DFT results

Formula & System & Functional & Remark & E_seg^FS (substitutional site in bulk Ru → as-cleaved surface site, negative = bound) [eV] \\
\hline
Cr in hcp Ru at the symmetric tilt grain boundary with boundary plane (10-12) and rotation axis [1-210] & one solute atom per 0.69 nm² & r²SCAN & not checked against measurements & -0.31 \\